Simulation summary

At the LDA level, hexagonal VMnC2 [P-6m2, no. 187] shows a ΔEf of -0.17 eV atom⁻¹.

At the PBE level, orthorhombic ordered PbZr0.5Ti0.5O3 [Pmm2, no. 25] ((001) in-plane biaxial strain of +3.6%, no out-of-plane cell relaxation) shows a strain energy Es of 27.78 meV atom⁻¹ and an average of the two in-plane principal stresses (tension taken as positive) of 7.981 GPa.

At the PBE level, tetragonal GaTi [P4/mmm, no. 123] (at the lattice parameters of MnGa) shows a D(E) averaged from about 0.2 eV below to about 0.2 eV above EF of 0.636 states/eV per atom and an average Fermi velocity of 4.549 10⁵ m/s.

According to PBE, cubic Cr2Mg3Si [Fd-3m, no. 227] has a mean atomic volume of 17.1 A^3/atom.

At the PBE level, face-centered cubic columbium shows an electronic density of states at the Fermi level N(EF) of 1.462 states/eV per atom and an average Fermi velocity of 5.237 10⁵ m/s.

At the PW91 level, tetragonal potassium tetrafluoropalladate(II) [I4/mmm, no. 139] shows a D(E) averaged from about 0.2 eV below to about 0.2 eV above EF of 0.243 states/eV per atom.

At the LDA level, a sheet of WNBr (remark: doubtful) shows a WF of 5.43 eV.

At the PBEsol level, tetragonal ZrNbCN [P4/mmm, no. 123] shows a unit-cell parameter a of 3.168 Å, a lattice parameter c of 4.535 Å, a ρ_calc of 7.667 g/cm³, an average distance from each atom to its closest neighbor of 2.240 Å, a shortest Nb–X distance (X in the first shell) of 2.240 Å and a longest Nb–X distance (X = first-shell neighbor) of 2.267 Å.

According to BLYP, tetragonal Sn2BaPAs [P4mm, no. 99] has a calculated energy band gap of 0.00 eV.

According to PBE, ZrNiGe2 [Pmn21] (+1% biaxial strain in the (001) plane) has a unit-cell parameter a of 3.988 Å, a unit cell dimension b of 6.155 Å, a lattice parameter c of 5.464 Å, a ρ_calc of 7.311 g/cm³, an average distance from each atom to its closest neighbor of 2.513 Å and a shortest Ni–X distance (X in the first shell) of 2.445 Å.

At the PBEsol level, tetragonal Al2RhIr [P4/mmm, no. 123] shows a mean atomic volume of 13.2 A^3/atom.

According to HSE06@PBE, rhombohedral Na3SbSeS3 [R3m, no. 160] (-2.25% equibiaxial strain in (0001)) has a calculated direct gap Eg,dir of 2.801 eV.

According to PBEsol, monoclinic HfSi2GeO8 [Pm, no. 6] has a me* of 0.64 m₀.

At the PBE level, tetragonal Ni8CO [P4/mmm, no. 123] (ferromagnetic configuration) shows a net spin moment of 0.26 Bohr magnetons per atom.

At the PET-OMat-S (machine-learned potential) level, WCrO6 [P6/mmm] shows a mean atomic volume of 15.0 A^3/atom.

At the r2SCAN level, rhombohedral InScGeO [R-3m, no. 166] shows a D(E) averaged from about 0.2 eV below to about 0.2 eV above EF of 0.345 states/eV per atom.